optB86b-vdW predicts that Sn$_{3}$Si$_{5}$ (R3) (remark: doubtful: it includes the strain energy of another functional's geometry) has a formation energy of 0.27 eV per atom.

HSEsol predicts that a (001) film of ScN (about 9 Å thick, with Al for the outermost Sc) has a calculated band gap of 1.51 eV.

DFT (r2SCAN) gives substitutional Cl on the C site in HfZrC$_{2}$ (R$\bar{3}$m) (1 out of 32) (remark: doubtful: the k-mesh, or the interpolation on it, may be too coarse) a density of states within about 0.4 eV of the Fermi level of 0.158 states/eV per atom.

DFT-PBEsol gives substitutional Zn on the Al site (site 2 of 4) in TiTaAl$_{4}$ (Amm2) (1 out of 24) a substitution energy of 0.07 eV.

PBE0@PBE gives a neutral Ge-site vacancy in SnGeO$_{4}$ (I$\bar{4}$m2) (supercell of 30 atoms) a calculated widest gap near the Fermi level of 3.076 eV and a calculated gap between filled and empty levels of 3.076 eV.

DFT-PBE predicts that substitutional Pb on the Sn site in SnSiC$_{2}$ (I$\bar{4}$2d) (1 out of 8) has a substitution energy of 1.42 eV.

r2SCAN+D3(BJ) predicts that a sheet of Cu2WP2Cl2 (Fmm2) (2 layers) has a mean distance to the nearest neighbour of 2.265 Å, a height between the outermost atoms of 8.003 Å and a mean spacing of the layers of 5.243 Å.

DFT (r2SCAN) gives InSn3 (Fm-3m) (remark: doubtful: the k-mesh, or the interpolation on it, may be too coarse) a density of 7.175 g/cm³, a mean distance to the nearest neighbour of 3.283 Å, a lattice constant a of 7.583 Å, a mean distance from In to its 8 nearest neighbours of 3.283 Å and a mean distance from Sn to its 8 nearest neighbours of 3.283 Å.

DFT-PBEsol predicts that a neutral N-site vacancy (next to 5 Ti and 1 Zr) in ZrTi$_{4}$N$_{5}$ (I4/m) (supercell of 30 atoms) has a mean outward shift of the defect site's first shell of neighbours of 0.090 Å and a largest shift of a host atom of 0.113 Å.

DFT-PBE predicts that substitutional Mn on the Ru site in LaRu$_{2}$Al$_{2}$B (P4/mmm) (1 out of 8) (remark: doubtful: it includes the strain energy of another functional's geometry) has a substitution energy of 1.03 eV.

DFT-PBE gives the (010) Ti$_{3}$CN$_{2}$ surface (C2/c) (4.5 Å thick film) a density of states within about 0.2 eV of the Fermi level of 0.424 states/eV per atom.

hybrid DFT (HSE06) predicts that the (11$\bar{2}$0) Mg$_{4}$TeSe$_{3}$ surface (R3m) (10.8 Å thick film) has an ionization energy of 6.24 eV.

DFT (r2SCAN) gives a neutral C vacancy (site 8 of 10) in GaVC2 (Cm) (40-atom cell, from the pure elements) (remark: doubtful: it includes the strain energy of another functional's geometry) a formation energy of 0.33 eV.

DFT (LDA) gives the (11$\bar{2}$0) YCuTe$_{2}$ surface (P3m1) (6.4 Å thick film) (remark: doubtful: it includes the strain energy of another functional's geometry) a surface energy of 0.73 J/m².

DFT-PBEsol gives the (100) surface of GaAl2As3 (I-4m2) (6.0 Å film) a mean distance to the nearest neighbour of 2.452 Å, a distance between the film's outermost nuclei of 4.518 Å and a shortest distance between two atoms of 2.434 Å.

DFT (LDA) predicts that C11b WSi$_{2}$ has a density of states within about 0.4 eV of the Fermi level of 0.126 states/eV per atom.